Crystal; Symmetry; Method; Result
LiPaSb2S6; R3; r2SCAN+rVV10; ΔEf -0.95 eV/atom
Bi3InS6; P21/m, monoclinic; r2SCAN+rVV10; "elastic shear modulus 20.3 GPa; E-modulus 51.2 GPa; negative ratio of transverse to axial strain 0.26; mass density 6.31 g cm⁻³; modulus of hydrostatic compression 33.3 GPa; A^U 1.4"
CaLa2Pt4Ge3; P-4m2, tetragonal; DFT (r2SCAN); "interband contribution to ε2 at 3 eV 9.9; interband contribution to ε2 at 5 eV 8.1"
Y2Ni3IrP4; P-4m2; DFT (r2SCAN); bulk modulus K 165 GPa
ZrTiMoO6; Pc, monoclinic; r2SCAN+U; "second-order elastic constant C11 277 GPa; second-order elastic constant C12 195 GPa; second-order elastic constant C13 164 GPa; second-order elastic constant C22 277 GPa; second-order elastic constant C23 164 GPa; second-order elastic constant C33 440 GPa"
C3H11AlOSi; C2/c, monoclinic; r2SCAN+rVV10; "E above hull 81 meV per atom; cohesive energy 4.01 eV/atom; mass density 1.15 g cm⁻³"
K2ThIrO6; Fm-3m, cubic; DFT (r2SCAN); magnetic moment per atom 0.00 μB per atom
BiSnSe; R3m; r2SCAN+rVV10; "lightness in the CIE L*a*b* color space 77; CIELAB a* (+ red, − green) 0.00; b* coordinate in CIELAB colour space -2; C* 2"